cubic Sc2O3, nitrogen on the oxygen site neighboring nitrogen on the oxygen site (NO–NO), q = +1, point group C2 by HSE06 at r²SCAN's lattice → length of the defect's N-N bond 1.362 angstrom